Computed values

Within vdW-DF3-opt2, InAu6Ca2 (Fm-3m, #225) (remark: doubtful: it includes the strain energy of another functional's geometry) is found to have a formation energy from the elements of -0.45 eV/atom.

Within SCAN, CoFeSc2 (P4/mmm, #123) is found to have a net spin moment of 0.42 μB per atom.

Ag6Ge2O7 (P2_1, #4) (+2% [001] uniaxial strain) was studied in r2SCAN, where its energy relative to the unstrained structure equals 0.437 meV per atom and its applied uniaxial stress (σ > 0 for tension) equals 0.480 GPa.

Ca3STe2 (P-3m1, #164) was studied in HSE06, where its single-crystal elastic constant C13 equals 28.95 GPa, its single-crystal elastic constant C33 equals 76.70 GPa, its single-crystal elastic constant C44 equals 35.29 GPa, its Poisson's ratio (Hill) equals 0.233, its polycrystalline longitudinal sound velocity equals 4.642 km/s and its polycrystalline transverse sound velocity equals 2.740 km/s.

InS (P-3m1, #164) was studied in revPBE0, where its calculated band gap equals 2.44 eV. When InS (orthorhombic, Pnnm) is measured, the band gap is 2.07 eV (4.2 K).

Within MS2, a sheet of Ga4TeSeS2 (+1.5% uniaxial strain along a shortest lattice vector) (remark: doubtful) is found to have an electron affinity χ of 3.98 eV.

Ni4RhSc5 (P4/mmm, #123) was studied in PBEsol, where its atomic volume equals 15.4 Å3/atom.

Within r2SCAN, ZnHgPbSe3 (P3m1, #156) is found to have a harmonic average of the effective mass of holes over crystal directions of 0.588 m_0.

PdScLiGe (P-43m, #215) was studied in SCAN (remark: doubtful: it includes the strain energy of another functional's geometry), where its E − E(F-43m ordering) equals 261.0 meV per atom.

Within N12, AlBPSb (Pm, #6) is found to have a reflectivity R(λ = 589 nm) of 38.43 %, a real part of the complex refractive index at 589 nm of 4.200, an optical extinction coefficient at a wavelength of 589 nm of 0.495, a real part of the complex refractive index at 193 nm of 1.284 and an optical extinction coefficient at a wavelength of 193 nm of 2.765.

Within r2SCAN, Cd6S5Te (R3, #146) (+0.5% [1-100] uniaxial strain) is found to have a harmonic average of the effective mass of holes over crystal directions of 0.448 m_0, an energy relative to the unstrained structure of 0.076 meV per atom and an applied uniaxial stress (σ > 0 for tension) of 0.232 GPa.

Within PBEsol+DMFT, Ni4Sn3Sb (C2/m) is found to have a maximum PM-phase persistent d-shell moment of 0.058 μB, a largest instantaneous d-shell magnetic moment of 0.967 μB and a QP mass enhancement of 1.215.